Computed values

compound; system; theory; remark; nuclear quadrupole coupling constant C_Q of ¹⁷O [MHz]; quadrupolar asymmetry
a-InGaZnO4 (low density, 5.24 g/cc); "O atom (bonded to 1 In, 1 Ga and 1 Zn; 2.71 Å from the defect) at an O vacancy (charge 0; the missing O was bonded to 1 In, 1 Ga and 1 Zn; nearest metals Zn at 1.6 Å, Ga at 1.8 Å, In at 2.5 Å, Zn at 2.6 Å and In at 3.1 Å)"; r2SCAN meta-GGA; "such values missed their lab check; a learned potential made the glass"; 4.70; 0.60